Calculated properties

AlC<sub>2</sub>Nb<sub>2</sub>W (P6<sub>3</sub>mc), Sn substituting for Al (SnAl), 1 in every 8 substituted | r2SCAN+rVV10 | substitution energy: 0.86 eV
CoH<sub>3</sub>Lu(100) (Cmcm), t<sub>film</sub> = 7.1 Å | BEEF-vdW (remark: doubtful: it includes the strain energy of another functional's geometry) | surface energy per unit area: 1.49 J m-2